Computed values

When Ba2CeUO6 (space group C2/m) is calculated with r2SCAN+U, the V_zz(Ba) is -8.76 ×10²¹ V/m², the quadrupole asymmetry parameter for barium is 0.65, the Ba quadrupolar coupling constant C_Q (absolute value) is 50.0 MHz and the highest Ba NQR frequency is 26.7 MHz.

When AuCuGe (space group P4/nmm, No. 129) is calculated with r²SCAN, the V_zz(Cu) is 0.08 ×10²¹ V/m², the quadrupole asymmetry parameter for copper is 0.00, the Cu quadrupolar coupling constant C_Q (absolute value) is 0.443 MHz, the highest Cu NQR frequency is 0.222 MHz, the V_zz(Ge) is -4.45 ×10²¹ V/m² and the quadrupole asymmetry parameter for germanium is 0.00.